Simulation summary

Calculations on intermetallic AuAgGa2 (Fm-3m) with MS2 yield a theoretical VBM–CBM gap of 0.0 eV.
Calculations on intermetallic Nb3Fe8Al (P3m1) with PBE yield a heat of formation of -0.2 eV atom⁻¹.
Calculations on a sheet of MoTe2 with RPBE yield an electron affinity (EA) of 3.7 eV.
With PBE, we obtain for BiVO4 (bismuth vanadium tetraoxide) (P-4m2) (same cell size and shape as BiTaO4) a magnetic moment per atom of 0.0 μB/atom.
With PBEsol, we obtain for a two-dimensional (2D) nanosheet of GaIn2Sb3Te9 a lattice constant a of 7.274 Å, a mean NN distance of 2.905 Å and a distance between the outermost atomic planes of 7.042 Å.
With PBE, we obtain for the vanadium gallium phosphide VGaP (P-62m) (same cell size and shape as TaGaP) an average DOS within approximately ±0.2 eV of the Fermi level of 0.818 states/eV per atom.
Calculations on the tantalum titanium silicide TaTi3Si4 (Pmmm) with r2SCAN+D3(BJ) yield an average DOS within approximately ±0.2 eV of the Fermi level of 0.529 states/eV per atom.
Calculations on PbSiGe2 (P3m1) (+3% (0001) biaxial strain, out-of-plane dimension fixed) with PBE yield an average DOS within approximately ±0.2 eV of the Fermi level of 0.170 states/eV per atom.